We ran r2SCAN shifted to the HSE06 gap on trigonal ZnBeSe₂ (P3m1) and found that its index of refraction at 589 nm for light polarized perpendicular to the c-axis is 2.48 and its refractive index along the c axis at 589 nm is 2.54.
We ran HSE06 hybrid DFT on monoclinic LiTlSnF₄ (P2₁/m) and found that its computed E_g is 3.74 eV.